adsorbed NH2 on CH3-terminated amorphous SiO2, with 4.1 CH3 per nm² bonded to surface Si (coverage 0.69 per nm², intact) was studied in ωB97M-V//r2SCAN+rVV10 (remark: not checked against measurements; one small patch, and a learned potential made the glass), where its ΔE_ads (negative means binding) equals -0.36 eV.